{"formula": "Ga2Ge2O7", "sg": "P21/c", "xc": "DFT (PBEsol)", "mean electron mass [electron masses]": 0.29}